formula	space group	case	method	remark	result
zincblende GeSi	-	Ag replacing Si, an ordered alloy, charge -1, spin 1, about C3v symmetry, nucleus: Ag with 4 Ge at 2.44 to 2.51 Å, part of the defect and with the most spin	PBEsol on HSE06 geometries	the ground state is unsure	net unpaired spin inside the atomic Voronoi polyhedron 0.249 electrons
elemental silicon-I	-	Se–Bi complex (Se_Si–Bi_Si), charge 0, spin 1/2, about C3v symmetry, nucleus: Si with 4 Si at 2.34 to 2.36 Å, 5.79 Å from the atom with the most spin, mean of 3 alike	HSE06	probably depends on the cell's size	net unpaired spin inside the atomic Voronoi polyhedron 0.005 electrons; Ns↑ − Ns↓ in the atom's PAW sphere 0.002 electrons; p-orbital spin population in the atom's PAW sphere 0.001 electrons
4H-carborundum	P6_3mc	F–Mg complex (F_i–Mg_Si), 4H polytype, charge 0, spin 1/2, on the quasi-cubic site of Si, about Cs symmetry, nucleus: F with 1 C at 1.44 Å and 1 Mg at 1.79 Å, part of the defect, 2.38 Å from the atom with the most spin	r²SCAN on HSE06 geometries	-	net unpaired spin inside the atomic Voronoi polyhedron 0.022 electrons
cubic Y2O3	Ia-3	Al on Y's site, charge +2, spin 1, on the Y site with 6 O at a mean 2.28 Å, about C2 symmetry, nucleus: Y with 6 O at 2.21 to 2.37 Å, 2.32 Å from the atom with the most spin, mean of 2 alike	HSE06	-	net unpaired spin inside the atomic Voronoi polyhedron -0.007 electrons; Ns↑ − Ns↓ in the atom's PAW sphere -0.001 electrons; p-orbital spin population in the atom's PAW sphere -0.004 electrons; atomic d spin population ρd (PAW sphere) -0.008 electrons; f component of the site's PAW-sphere spin magnetisation 0.001 electrons